Computed values

With r2SCAN meta-GGA, we obtain for the (110) surface of FeIr2Ni8 in C2/m (6.8 Å film) a net magnetization of 1.02 Bohr magnetons per atom.

With r2SCAN+D3(BJ), we obtain for the Mg-Y compound Mg5Y in P4/mmm a ΔH_f of -0.05 eV/atom.

With GGA-PBEsol, we obtain for the (100) surface of Ga3NP2 in I-4m2 (7.3 Å film) an ionisation energy of 4.99 eV.

Calculations on a neutral vacancy on the Zr sublattice (V_Zr) in hafnium zirconium oxide (HfZrO4) in I4_1md (supercell size: 48 atoms) with HSE06 hybrid DFT yield a maximum displacement of a host atom from its unrelaxed position of 0.248 Å.

Calculations on calcium yttrium oxide (CaY2O4) in Fd-3m with HSE06 hybrid DFT yield a D_calc of 4.247 g/cm³, a mean nearest-neighbour distance of 2.279 Å, an a of 9.589 Å and an average distance from Ca to its 4 nearest neighbors of 2.298 Å.

With r2SCAN+rVV10, we obtain for substitutional Br on the I site (Br_I) in Cr2Se2ClI in Pmm2 (1 out of 4) a calculated largest gap near E_F of 0.482 eV and a calculated HOMO-LUMO energy gap ΔE_HL of 0.482 eV.

Calculations on TiMo3N4 in P63/mmc with r2SCAN+D3(BJ)-ATM yield a mean density of states in a window of roughly ±0.4 eV centred on E_F of 0.440 states/eV per atom.

With BEEF-vdW, we obtain for a neutral O interstitial in TlNiGaF6 in P312 (27-atom cell) a total spin moment per cell of 5.996 Bohr magnetons and a maximum local spin moment of 1.695 Bohr magnetons.

With GGA-PBEsol, we obtain for calcium magnesium rhodium arsenide (Ca2MgRh4As3) in P-4m2 a mean density of states in a window of roughly ±0.4 eV centred on E_F of 0.514 states/eV per atom.

With HSE06 hybrid DFT, we obtain for the (001) facet of Mg-In-Al compound Mg5In6Al in Immm (thickness t = 20.4 Å) a calculated VBM–CBM gap of 0.00 eV.

Calculations on the (001) facet of HfTi4C2N3 in C2/m (thickness t = 19.3 Å) with r2SCAN+SOC yield a mean density of states in a window of roughly ±0.2 eV centred on E_F of 0.316 states/eV per atom.

Calculations on Pb substituting for Al (site 6 of 6) in Ga2Al6N7P in P3m1 (1 in 18) with optPBE-vdW (remark: doubtful: it includes the strain energy of another functional's geometry) yield an energy of substitution of 5.05 eV.

With PET-OMat-S (machine-learned potential), we obtain for the Hf-Zr-Fe-Sn compound Hf5ZrFeSn2 in Amm2 a volume per atom of 20.9 A^3/atom.

With r2SCAN meta-GGA, we obtain for a neutral vacancy on the P sublattice (V_P) (6-fold site) in scandium nickel phosphide (ScNi6P4) in P-6m2 (33 atoms per supercell, pure elements as reference) a formation energy of 1.50 eV.

With GGA-PBEsol, we obtain for the (110) facet of CsCl-type ThSe (thickness t = 5.1 Å) an E_surf of 1.08 J m-2.

Calculations on P substituting for O (3-fold site) in GdNbO4 in C2/c (1 in 16) with GGA-PBEsol yield an energy of substitution of 7.23 eV.

Calculations on the (010) surface of CdHgZnSe3 in Cm (6.3 Å film) with HSE06 hybrid DFT yield a calculated minimum direct band gap of 2.109 eV.

With r2SCAN meta-GGA, we obtain for the (100) facet of yttrium telluride (YTe2) in P4/nmm (thickness t = 15.3 Å) a calculated VBM–CBM gap of 0.00 eV.

Calculations on substitutional Si on the P site (Si_P) (site 1 of 2) in BaCoP2O7 in P-1 (1 out of 12) with r2SCAN meta-GGA yield an a of 5.300 Å, a unit cell dimension b of 7.355 Å, a cell length c of 7.615 Å, a mean dopant–neighbour distance over the 4 closest atoms of 1.635 Å and a relative change in volume per atom of -0.088 %.

With PET-OMat-S+D3(BJ) (machine-learned potential), we obtain for N substituting for S (site 7 of 7) in MgZn6S7 in R3m (1 in 21) an energy of substitution of 2.30 eV.

With GGA-PBEsol, we obtain for Au substituting for Ag in Pt3Ag in P-6m2 (1 in 9) a mean density of states in a window of roughly ±0.4 eV centred on E_F of 1.139 states/eV per atom.

With r2SCAN+rVV10, we obtain for the (100) surface of NaNiO2 in Pmmn (8.4 Å film) a net magnetization of 0.40 Bohr magnetons per atom.

Calculations on neutral He in an interstitial position (He_i) in ZnIn2GeO6 in R3 (40 atoms per supercell, pure elements as reference) with HSE06 hybrid DFT (remark: doubtful: it includes the strain energy of another functional's geometry) yield a formation energy of 1.37 eV.

Calculations on the (001) facet of calcium manganese germanide (CaMn4Ge6) in I-42m (thickness t = 13.1 Å) with GGA-PBEsol yield a mean density of states in a window of roughly ±0.2 eV centred on E_F of 0.499 states/eV per atom, a spin polarization ratio near the Fermi energy of -51.46 % and a maximum local spin moment of 2.238 Bohr magnetons.

With RS-DDH, we obtain for substitutional S on the Cl site (S_Cl) in potassium manganese chloride (K2MnCl6) in Fm-3m (1 out of 24) a total spin moment per cell of 13 Bohr magnetons and a maximum local spin moment of 3.288 Bohr magnetons.

Calculations on the (101) facet of Rh-Ni-Al compound Rh2NiAl3 in P4/mmm (thickness t = 11.2 Å) with DFT-LDA yield a mean density of states in a window of roughly ±0.2 eV centred on E_F of 0.543 states/eV per atom.

Calculations on the (001) facet of lanthanum ruthenium telluride (La5RuTe4) in I4/m (thickness t = 6.4 Å) with r2SCAN meta-GGA yield an E_surf of 0.46 J m-2.

With GGA-PBEsol, we obtain for lanthanum ruthenium nitride (La2RuN3) in Immm a mean density of states in a window of roughly ±0.4 eV centred on E_F of 0.665 states/eV per atom.

Calculations on a neutral vacancy on the Cs sublattice (V_Cs) (next to 4 As, 4 Ca, 4 Cs and 2 P) in Cs2Ca2PAs in P4mm (48 atoms per supercell, pure elements as reference) with r2SCAN meta-GGA yield a formation energy of 2.11 eV.

With HSE06 hybrid DFT, we obtain for substitutional Al on the Ge site (Al_Ge) in a sheet of GeSe (11.1% Al doping) a calculated largest gap near E_F of 1.921 eV and a maximum local spin moment of 0.073 Bohr magnetons.

Calculations on Sn substituting for Al (site 1 of 2) in Al4Hf2ZrC6 in R-3m (1 in 16) with DFT-LDA (remark: doubtful: it includes the strain energy of another functional's geometry) yield an energy of substitution of 2.04 eV.

With r2SCAN+rVV10, we obtain for substitutional Al on the Te site (Al_Te) in TeSe2 in C2 (1 out of 8) (remark: doubtful: it includes the strain energy of another functional's geometry) an energy of substitution of -1.32 eV.